DFT results

PBE0-D3(BJ)/SMD//B3LYP-D4 run on aqueous acid attack by H3O⁺ on cluster-modeled SiO2 (Si(OH)F2-OSi(OH)3) with hydrolytic Si-O bond rupture, extra explicit waters: 3, etchant: 1 M, mechanism: associative (remark: this method missed its lab check; probably too high, as the hydronium must stay beside the bond) finished: ΔG‡ at 25 °C (maximum rise in G from the reactants or any prior minimum) = 73.3 kJ/mol, base-10 logarithm of the per-bond Eyring rate in s⁻¹ at 25 °C and an etchant concentration of 1 mol L⁻¹ = 0.0
transition-state theory on rev-vdW-DF2//r2SCAN+rVV10 run on amorphous Al2O3 with 7.2 OH/nm², reaction O-H* + MoCl5 → O-MoCl4* + HCl at a full inhibitor layer of pivalic acid (bound by tBuCOOH + OH* → C5H9O2* + H2O; 3.6 per nm²), less one molecule per cell,, at a gas pressure of 10 Pa, in a 1.11 nm² simulation cell (remark: not checked against measurements; from a constrained structure, not a true saddle; one patch of a glass that a learned potential made; the slab has a lower form; the true top may be higher; with estimated vibrations) finished: log₁₀ of the net reaction rate per surface site (s⁻¹) at 250 °C, side reactions ignored = -7.0, log₁₀ of the net reaction rate per surface site (s⁻¹) at 400 °C, side reactions ignored = -6.0, log₁₀ of the net reaction rate per surface site (s⁻¹) at 550 °C, side reactions ignored = -5.3
PBE0-D3(BJ) on r2SCAN+rVV10 geometries run on amorphous SiO2 with one OH group to six Si (modelled as Si36O75H6), reaction Si-O + H2O → Si-OH + H-O of one molecule with one Si-O bond, at one 1.62 Å bond picked as typical, with the attacked Si bonded to 4 O, and the leaving O to 2 Si at an angle of 131° to the bond (remark: not checked against measurements; the glass is a bond-switching model) finished: encounter complex energy relative to the infinitely separated molecule and glass = -0.19 eV
LC-ωPBE-D3(BJ)/SMD//B3LYP-D4 run on the aqueous oxidation of the Ge-Si bond of Ge(OSiH3)2(SiH3)-SiH3 (a cluster model of SiGe under its native oxide) by peracetic acid, 3 further explicit waters, etchant at 1 mol/L, multistep oxidation (remark: this method missed its lab check) finished: relative Gibbs energy of the pre-reactive complex (25 °C, separated reactants as zero) = 19.2 kJ/mol, Gibbs energy change at 25 °C on going from the separated reactants to transition state 1 (Ge-O formation accompanied by 3 H transfers) = 67.8 kJ/mol, Gibbs free energy of the first intermediate (adduct) relative to the separated reactants at 25 °C = 62.4 kJ/mol, Gibbs energy of the second transition state relative to the separated reactants (Si-O forms and Ge-O breaks, 25 °C) = 83.9 kJ/mol, Gibbs energy of the second intermediate relative to the separated reactants (with the bond whole, 25 °C) = 74.9 kJ/mol, Gibbs energy of the third transition state relative to the separated reactants (Ge-O forms, Ge-Si breaks, O-O breaks and H transfer, 25 °C) = 97.1 kJ/mol